DFT results

An In atom (neighbours O at 2.02, 2.09, 2.13, 2.24, 2.30 and 2.46 Å; nearest metal Ga at 2.98 Å; 3.12 Å from the defect) at interstitial H (charge 0; as H on metal; nearest metals Zn at 1.8 Å, Ga at 2.0 Å, Zn at 2.7 Å, In at 3.1 Å and Ga at 3.1 Å) in InGaZnO4 (amorphous, quench rate = 270 K/ps) was studied in DFT (r2SCAN) (remark: a learned potential made the glass; the structure isn't a minimum in HSE06; this form is never the stable one in HSE06), where its atomic s spin population ρs in the PAW sphere equals -0.001 electrons, its p-electron spin moment of the atom within its PAW sphere equals -0.001 electrons and its spin-up minus spin-down d occupation in the atom's PAW sphere equals 0.000 electrons.

Ga-I (r2SCAN structure, axes a < c < b) was studied in r2SCAN+SOC + Boltzmann transport with a constant mean free path (remark: the same calculation in r2SCAN missed its lab check; a component's sign depends on the scattering that is assumed; so anisotropic that a polycrystal's value can lie far from the mean), where its 295 K ordinary Hall coeff. (low field, B along a, − for electrons, + for holes) equals -1.14 ×10⁻¹⁰ m³/C, its ordinary Hall effect (OHE) coefficient in a weak b-axis magnetic field at 295 K (negative for electrons) equals 2.34 ×10⁻¹⁰ m³/C, its ordinary weak-field Hall coefficient at 295 K with the field along the c axis (negative for electron-like carriers) equals -2.26 ×10⁻¹⁰ m³/C and its ordinary Hall effect (OHE) coefficient averaged over orientations at 295 K (weak field, negative for electrons) equals -0.352 ×10⁻¹⁰ m³/C.

Within HSE06-D3(BJ)//r2SCAN+rVV10 with a CCSD(T) cluster correction, the etch step (*O)2Si(CH3)2 + HF(g) + H2O(g) → (*O)SiF(CH3)2 + *OH + H2O(g) (HF breaking the Si-O back bond, with H2O as the proton's relay) on amorphous SiO2 surface bearing 4.1 Si-CH3 groups per square nanometer (at the Si that starts bonded to O at 1.64, O at 1.65, C at 1.84 and C at 1.85 Å, whose 1.65 Å bond breaks, 1.45 nm² cell) (remark: r2SCAN+rVV10 missed its lab check on barriers; a lower adsorbed state, with the proton already passed, may exist; may include the release of crowding strain; one patch of a glass that a learned potential made; one site of one small amorphous model) is found to have an energy barrier from the adsorbed reactants to the transition state of 1.54 eV.

Within r2SCAN+rVV10, GeH4 on H-covered Ru(0001) (θ_H = 1 ML, fcc hollows) (coverage 0.99 per nm², intact) is found to have an adsorbate charge state from Bader charge analysis (net charge, electron gain negative) of 0.00 e and a ΔWF on adsorption of -0.05 eV.

the surface reaction MoO2Br2_ads → MoO2Br_ads + Br_ads on Mo(110) with 3.6 × 10¹⁴ cm⁻² of preadsorbed C2H5 (1.12 nm² cell) was studied in RPBE//rev-vdW-DF2 (remark: the barrier may be too high, as the path starts above the reactants' lowest state; the saddle has no imaginary mode on a rigid slab; the layer rearranges into a higher form than its reference, and a lower one may exist), where its transition-state energy referenced to the vapor-phase reactant equals -1.22 eV and its change in transition-state energy from the clean surface, with both energies relative to the gas equals 1.85 eV.

the gas-phase reaction AlH(NMe2)2 → Al(NMe2)2 + H was studied in a collision-limit estimate on r2SCAN-D4//PBE0-D3(BJ) (remark: not checked against measurements), where its log10 k∞ (s⁻¹), upper bound, 200 °C equals -21.5, its log10 k∞ (s⁻¹), upper bound, 300 °C equals -14.8 and its log10 k∞ (s⁻¹), upper bound, 400 °C equals -10.1.

Within r2SCAN+rVV10, the reaction Si-H + NH3 → Si-NH2 + H2 of one molecule with one Si-H bond in hydrogenated amorphous silicon carbide (a-SiC:H, 42 at.% H, Si40C44H60 cell) (at one 1.5 Å bond picked for a low transition state, with the attacked Si bonded to 1 H and 3 C, and the leaving H to 1 Si) (remark: this method missed its lab check on reaction energies; the glass is a bond-switching model) is found to have a Gibbs energy of reaction ΔrG (25 °C, by-product as a free gas, all partial pressures 1 bar) of -0.43 eV, a Gibbs energy of reaction ΔrG (400 °C, by-product as a free gas, all partial pressures 1 bar) of -0.34 eV and a Gibbs energy of reaction ΔrG (900 °C, by-product as a free gas, all partial pressures 1 bar) of -0.28 eV.

Within ωB97M-V//ωB97X-D3(BJ), gaseous MoO2FCl (name: chlorofluorodioxomolybdenum) is found to have a contribution of oxygen 2p atomic orbitals to the molecular orbital that loses an electron on vertical ionization of 96 % and a root-mean-square (RMS) radius of the orbital from which the electron is removed in vertical ionization of 1.6 angstrom.

Within HSE06-D3(BJ)//r2SCAN+rVV10, the reaction BH3(g) + H* → BH2* + H2(g) (exchange with a surface group; the two bonds swap partners) at a surface Si atom on hydrogen-covered silicon (110) surface (1.25 nm² cell) (remark: not checked against measurements; a higher saddle may lie on the way; no saddle was found) is found to have an activation barrier from the adsorbed state of 0.94 eV.

MoO2Cl2 adsorbed on a full inhibitor layer of butylphosphonic acid (bound by BuPO3H2 → PC4H10O3* + ½ H2; 5.4 per nm²), less one molecule per cell, on bare W(110) slab (1.48 nm² cell) was studied in rev-vdW-DF2//r2SCAN+rVV10 (remark: not checked against measurements; it binds more strongly between the inhibitors; the adsorbed precursor is ionized, so this holds only at about one per cell; the reference layer relaxed to a lower form), where its molecular adsorption energy (negative if bound) equals -1.16 eV.

Within one-shot HSE06 on r2SCAN+rVV10 orbitals and geometries, a free-standing HfO2 slab (parent phase: monoclinic P21/c, orientation: (010), cation layers: 6) (with 2 HF taken up on each face per 26 Å² cell) (remark: not checked against measurements; sensitive to the arrangement of H) is found to have a shift in bulk-based ionization potential from the bare-slab value (averaged over both surfaces) of -0.71 eV.

NH2 on the (111) surface of rhodium precovered with 9.9 oxygen atoms per nm² (1.01 nm² cell) was studied in rev-vdW-DF2 (remark: this method missed its lab check on clean surfaces; the layer rearranges into a higher form than its reference, and a lower one may exist; the search may have missed a lower arrangement of the layer), where its formation energy referenced to gas-phase NH3 and H2 equals 0.21 eV and its ΔE_ads relative to the clean surface (positive = weaker adsorption) equals 0.70 eV.